crystal; space group; method; enthalpy of formation [eV per atom]
CdCs2Cl3F; I4mm, #107; PBE+D3(BJ); -2.11